{"formula": "gaseous RuS2", "case": "name: ruthenium disulfide", "xc": "ωB97M-V//ωB97X-D3(BJ)", "remark": "the singlet is spin-contaminated, so the true gap is probably about twice this; a ground state's spin is unsure", "ΔE(triplet → singlet) excluding zero-point energy [eV]": 0.14}